[optB86b-vdW] beta-BaZn2As2: electronic density of states near the Fermi level (within about 0.2 eV) = 0.048 states/eV per atom
[DFT (PBEsol)] tetragonal Sr2BaGa (P4mm): electronic density of states near the Fermi level (within about 0.2 eV) = 0.848 states/eV per atom, avg. Fermi velocity vF = 2.955 10⁵ m/s, Voigt–Reuss–Hill shear modulus = 11.55 GPa, Hill Young's modulus EH = 28.29 GPa, C11 = 36.09 GPa, C12 = 8.28 GPa